α-cristobalite SiO2(101) (Si-H coverage 4.9 nm⁻²), aniline adsorbed, 1.63 nm² cell, gas at 10 Pa / transition-state theory on ωB97M-V//r2SCAN+rVV10 (remark: not checked against measurements) / log10(θ) at adsorption-desorption equilibrium for the intact molecule, 250 °C, reactions ignored -8.4